First-principles data

| Compound | Symmetry | Method | Result |
|---|---|---|---|
| Sr3Cu2O5 | Immm | r2SCAN | single-axis rms displacement u_rms (Sr, 0 K) 0.038 angstrom; single-axis rms displacement u_rms (Cu, 0 K) 0.039 angstrom; single-axis rms displacement u_rms (O, 0 K) 0.058 angstrom |
| Ag2GeS3 | Cmc21 | r2SCAN | single-axis rms displacement u_rms (Ag, 0 K) 0.060 angstrom; single-axis rms displacement u_rms (Ge, 0 K) 0.043 angstrom; single-axis rms displacement u_rms (S, 0 K) 0.056 angstrom |
| silver orthotellurate (Ag6TeO6) | R-3 | r2SCAN | single-axis rms displacement u_rms (Ag, 0 K) 0.050 angstrom; single-axis rms displacement u_rms (Te, 0 K) 0.033 angstrom; single-axis rms displacement u_rms (O, 0 K) 0.060 angstrom |
| NiGa2CrO6 | C2/c | r2SCAN+U | single-axis rms displacement u_rms (Ni, 0 K) 0.038 angstrom; single-axis rms displacement u_rms (Ga, 0 K) 0.036 angstrom; single-axis rms displacement u_rms (Cr, 0 K) 0.036 angstrom; single-axis rms displacement u_rms (O, 0 K) 0.053 angstrom |
| Ca2RuH6 | Fm-3m | r2SCAN | single-axis rms displacement u_rms (Ca, 0 K) 0.050 angstrom; single-axis rms displacement u_rms (Ru, 0 K) 0.035 angstrom; single-axis rms displacement u_rms (H, 0 K) 0.140 angstrom |
| plutonium(IV) selenite (Pu(SeO3)2) | P21/c | r2SCAN | single-axis rms displacement u_rms (Pu, 0 K) 0.029 angstrom; single-axis rms displacement u_rms (Se, 0 K) 0.038 angstrom; single-axis rms displacement u_rms (O, 0 K) 0.064 angstrom |
| spinel cadmium ferrite | Fd-3m | r2SCAN+U | single-axis rms displacement u_rms (Cd, 0 K) 0.037 angstrom; single-axis rms displacement u_rms (Fe, 0 K) 0.040 angstrom; single-axis rms displacement u_rms (O, 0 K) 0.054 angstrom |
| AuAlSe2 | Ibam | r2SCAN+rVV10 | single-axis rms displacement u_rms (Au, 0 K) 0.042 angstrom; single-axis rms displacement u_rms (Al, 0 K) 0.054 angstrom; single-axis rms displacement u_rms (Se, 0 K) 0.045 angstrom |